| Compound | Space group | System | Theory | Remark | Result |
|---|---|---|---|---|---|
| rock salt GaN with Be on 8.33% of the cation sites and Hf on 8.33% of the cation sites | - | stress-free, one quasi-random Ga40Be4Hf4N48 cell | DFT-LDA | the same calculation in r2SCAN+rVV10 missed its lab check | energy difference from the wurtzite phase, E − E_wurtzite 686.4 meV per formula unit |
| the reaction ScCp2Cl* → ScCpCl* + (Cp)* on Al/Sc-terminated Al3Sc(111) precovered with 6.9 CH3 per nm² | - | 2.03 nm² cell | optB88-vdW//rev-vdW-DF2 | the same calculation in rev-vdW-DF2 missed its lab check on clean surfaces' barriers; the barrier may be far too high, as the path may not begin at the reactant's lowest pose; DFT didn't follow the whole path; it binds differently on the clean surface; the clean surface's value is doubtful | transition-state destabilisation relative to the clean surface, both energies referenced to the gas (positive = less stable) 2.02 eV |
| alpha-Al2O3 | R-3c | Cr on Al's site, charge -1, 4 unpaired electrons, no free-carrier scattering, 1e20 defects/cm³, averaged over directions | r2SCAN + T-matrix and Boltzmann transport | this method missed its lab check on dopants that give free carriers; the defect's scattering is probably a little low; leaves out scattering by the defect's spin or reorientation | lattice thermal conductivity κ_L at 300 K including only the force-constant perturbation of the defect 30.8 W m⁻¹ K⁻¹ |
| bare Ta(110) | - | reaction NMe2* → MeN=CH2* + H* (ligand's decomposition on a metal; following HNMe2 → NMe2* + H), 1.23 nm² cell | r2SCAN+rVV10 | the saddle may be that of another motion; the starting surface has a lower form | transition-state interatomic distance of the C–H bond broken in the reaction 1.15 angstrom; lower bound on ν‡ (imaginary mode, absolute value) 56 cm-1 |
| Cl-exchanged Ge(110):H (one H per top Ge atom) with 4.4 H per nm² converted to Cl | - | 1.36 nm^2 surface supercell | RPBE//r2SCAN+rVV10 | r2SCAN+rVV10 missed its lab check on level shifts | change in the vacuum level from the unmodified surface, with potentials aligned deep in the slab 1.10 eV |
| 2H-aluminium nitride | - | Ru replacing Al (Ru_Al), charge +2, spin 1/2, about Cs symmetry, nucleus: Al with 4 N at 1.86 to 1.96 Å, 3.18 Å from the atom with the most spin, mean of 2 alike | r2SCAN on HSE06 geometries | the isotropic part lacks core polarization | isotropic hyperfine parameter a for ²⁷Al 16.2 MHz; ²⁷Al dipolar hyperfine coupling b (A_∥ = a_iso + 2b) 2.31 MHz |
| wurtzite GaN | P63mc | Mg on Ga's site next to interstitial F, charge -1, spin 1/2, about Cs symmetry, nucleus: Ga with 4 N at 1.89 to 1.96 Å, 1.89 Å from the atom with the most spin | DD-PBE0 on HSE06 geometries | - | C_Q(⁶⁹Ga) 18.8 MHz; spin-up minus spin-down electron count in the atom's Voronoi cell -0.001 electrons |
| wurtzite-phase Al0.67Sc0.33N(0001) layer between two platinum (111) contacts held at the same potential | - | 8 cation planes thick, ordered alloy with zigzag chains of the rarer cation, fcc Pt strained to fit the film, abrupt single-domain model, with Ga in place of all the outermost cations at its top interface, polarized away from the top interface, planes counted from the interface that the polarization points away from | r2SCAN+rVV10 | not checked against measurements | layer-averaged cation Bader charge (cation layer 1) 1.60 e; layer-averaged cation Bader charge (cation layer 2) 2.24 e; layer-averaged cation Bader charge (cation layer 3) 2.24 e; layer-averaged cation Bader charge (cation layer 4) 2.24 e; layer-averaged cation Bader charge (cation layer 5) 2.24 e; layer-averaged cation Bader charge (cation layer 6) 2.24 e |